Calculated properties

YPt2Ge2 (space group P4/nmm), at 12 GPa by rev-vdW-DF2 → cell volume per atom 17.3 Å3/atom
V4NbCN4 (space group R3m, No. 160) by r²SCAN → calculated electronic band gap 0.00 eV